DFT results

| Compound | Symmetry | System | Theory | Remark | Result | experiment |
|---|---|---|---|---|---|---|
| Al7P2AsSb4 | R3m, No. 160 | lead-on-aluminum substitution (site 3 of 7), substituted fraction x = 1/28 | LC-ωPBE | doubtful | computed widest gap in the density of states around E_F 0.827 eV; net magnetic moment of the simulation cell (spin only) 0.000 μB; highest spin moment of any atom 0.021 μB | - |
| NaIBr3 | P-1, No. 2 | sulfur-on-bromine substitution (3-fold site), substituted fraction x = 1/18 | HSE | doubtful | computed widest gap in the density of states around E_F 1.335 eV | - |
| InAl2Sb3 | Pm, No. 6 | - | r²SCAN+D3(BJ)-ATM | - | computed widest gap in the density of states around E_F 1.204 eV; computed E_gap (HOMO-LUMO) 1.204 eV | - |
| hexagonal La2O3 | P-3m1 | V substituting for La, 1 in 18 | HSE | doubtful | computed widest gap in the density of states around E_F 3.175 eV | undoped La2O3 (P-3m1): band gap 5.5 eV |